## CoSi₂ [Fm3̄m], Sn on Si's site near Si on Co's site
RPBE + defect scattering theory results
remark: not checked against measurements
dilute-limit defect resistivity per at.%: 8.16 μΩ cm per at.%